DFT results

| crystal | space group | system | theory | remark | result |
|---|---|---|---|---|---|
| a-InGaZnO (In:Ga:Zn = 2:1:3) | - | Ga atom (bonded to 5 O; 3.62 Å from the defect) at an O vacancy (charge 0; the missing O was bonded to 1 In and 2 Zn; nearest metals Zn at 1.2 Å, In at 1.8 Å, Zn at 2.5 Å, Zn at 3.3 Å and Zn at 3.3 Å) | r²SCAN | such values missed their lab check; a learned potential made the glass | C_Q (e²qQ/h) of ⁷¹Ga 13.2 MHz; EFG asymmetry parameter η 0.46 |
| AlN | - | complex of B on the Al site and Zr on the Al site, charge +1, C1 symmetry, local vibrational mode: the highest of 3 found about its light atoms, in a phonon gap | RPBE at r2SCAN's lattice | its lab check passed, but had no case like this; the structure may be metastable in r2SCAN; the defect has a further local mode, which wasn't calculated | harmonic wavenumber 624 1/cm |
| 4H-SiC | P6_3mc | complex of Cl on the C site and an interstitial H atom, on the hexagonal site of C, net spin 1 μB at charge +1 and 0 μB at charge 0, in a metastable form at charge +1 | DD-r2SCAN | - | (+1/0) thermodynamic transition level above the valence band edge 2.73 eV; donor ionization energy (+1/0) 0.78 eV |
| dissociation of adsorbed SiH2Cl2 into adsorbed SiH2Cl and adsorbed Cl on Ni-terminated δ-Ni2Si(100), axes ordered b < a < c, at a CO precoverage of 5.7 nm⁻² | - | 1.05 nm² cell | optB88-vdW//rev-vdW-DF2 | not checked against measurements; the layer rearranges into a higher form than its reference, and a lower one may exist; an adsorbed state may be short-lived | surface reaction energy ΔE, each adsorbate in its own cell -0.07 eV |
| the reaction MoH2Cp2* + H* → MoHCp2* + H2* on Si-terminated tetragonal MoSi2(112) precovered with 7.3 H per nm² | - | 1.65 nm² cell | optB88-vdW//rev-vdW-DF2 | the same calculation in rev-vdW-DF2 missed its lab check on clean surfaces' barriers; the surface itself rearranges | Ea relative to separately adsorbed reactants 1.03 eV |
| a-InGaZnO (In:Ga:Zn = 5:1:6) | - | O atom (bonded to 3 In and 1 Zn; 3.88 Å from the defect) at interstitial H (charge +1; as a hydroxyl; nearest metals Zn at 2.4 Å, In at 2.5 Å, In at 2.6 Å, In at 2.7 Å and In at 3.0 Å) | r²SCAN | not checked against measurements; a learned potential made the glass; the structure isn't a minimum in HSE06; without the cell's charged background, about 0.2 eV higher per unit of positive charge; with the core hole its sign may differ | O 1s BE shift (initial state only) vs. mean O BE of the defect-free film 0.58 eV; initial-state O 1s core-level shift (CLS) from the same atom's binding energy in the pristine structure 0.12 eV |
| a-InGaZnO (In:Ga:Zn = 3:2:1) | - | O atom (bonded to 3 In and 1 Zn; 3.76 Å from the defect) at an O vacancy with one H 2.9 Å away (charge -1; as H on metal; the missing O was bonded to 1 In, 1 Ga and 2 Zn; the metals nearest to the vacant site are Ga at 1.7 Å, In at 1.9 Å, Zn at 2.2 Å, Zn at 2.3 Å and In at 3.6 Å) | HSE06 on r2SCAN geometries | such values missed their lab check; a learned potential made the glass; it may ionize in a larger cell; metals trap two of the electrons, and in HSE06 such forms are almost never as stable as charge +1 | ¹⁷O quadrupole coupling C_Q (eQV_zz/h) 2.84 MHz |
| Zn2SnO4 | P4122 | interstitial As | r2SCAN with HSE06 band edges | a lower state may be missing; the guest may have taken a host atom's site | highest stable charge q 5 e |
| Si diffusion along the Σ3 (111)[1-10] symmetric tilt grain boundary in fcc Ir | - | - | GGA-PBEsol | the same calculation in r2SCAN missed its lab check | segregation energy relative to the most stable site in bulk Ir (negative = favourable) -0.13 eV |
| a-InGaZnO (In:Ga:Zn = 1:3:6) | - | Ga atom (bonded to 4 O; 3.95 Å from the defect) at interstitial H (charge -1; as a hydroxyl; nearest metals Zn at 2.4 Å, In at 2.6 Å, Ga at 2.6 Å, Ga at 2.6 Å and Zn at 2.7 Å) | LAK on r2SCAN geometries | such values missed their lab check; a learned potential made the glass; metals trap two of the electrons, and in HSE06 such forms are almost never as stable as charge +1 | C_Q (e²qQ/h) of ⁷¹Ga 16.0 MHz |
| amorphous oxide of In and Zn in the atomic ratio 1:3 | - | O atom (bonded to 1 In and 3 Zn; 3.47 Å from the defect) at an O vacancy (charge +2; the missing O was bonded to 4 Zn; nearest metals Zn at 1.5 Å, Zn at 1.9 Å, Zn at 2.8 Å, Zn at 2.9 Å and Zn at 3.0 Å) | r²SCAN | not checked against measurements; a learned potential made the glass; includes a lasting rearrangement of the glass; without the cell's charged background, about 0.2 eV higher per unit of positive charge; with the core hole its sign may differ | O 1s BE shift (initial state only) vs. mean O BE of the defect-free film 0.00 eV; initial-state O 1s core-level shift (CLS) from the same atom's binding energy in the pristine structure -0.23 eV |
| alpha-Al2O3 | R-3c | Ta on Al's site, net spin 1 μB at charge -3 and 0 μB at charge -4, in a metastable form at charge -4 | HISS | one charge is never the lowest (negative U); such values missed their lab check | spectral width of the emission at T = 0 K (h⁺ capture, initial q = -4) 0.66 eV |
| ZrO2 | P42/nmc | Zn on Zr's site | DD-RSH-CAM | this charge state isn't settled | off-centre displacement of the Zn atom at charge +1 0.25 angstrom; off-centre displacement of the Zn atom at charge 0 0.17 angstrom |
| Si3≡C• adatom over a second-layer C near the polar-face SiO2/4H-SiC interface | - | 0.5 Å into the amorphous SiO2 from interface 1, the Si face, (0001), of 4H-SiC against SiO2, total charge 0, reaction: among the atoms of C• + H2O, a step that breaks Si-C and O-H and forms C-H | r2SCAN+rVV10 | one path at one site in one model; the start is hardly a minimum; not checked against measurements | initial-state energy, EIS, with the lone neutral dangling bond and H2O in the gas phase as the energy zero -0.29 eV |
| pristine GaN (10-10) facet | - | surface Ga atom (bonded to 4 N, and to Al of the adsorbate; 1.1 Å below the adsorbate-free surface's top heavy atom) beside reacted AlCl3 (split into AlCl2 (on Ga and N) and Cl (on Ga)), coverage 1.01 per nm² | r2SCAN+rVV10 | other products may be lower | distance from Ga to its nearest bonded N neighbour 1.87 angstrom; d_max(Ga–N) 1.96 angstrom; gallium–aluminum bond distance to the adsorbate 2.50 angstrom |
| Ge(111), with one H on each top Ge atom | - | etch step (*Ge)GeH2(OH) → *GeH + GeH(OH)(g) (GeH(OH) leaving), 1.25 nm² cell | r2SCAN+rVV10 | - | product Ge-H bond length (new bond) 1.54 angstrom |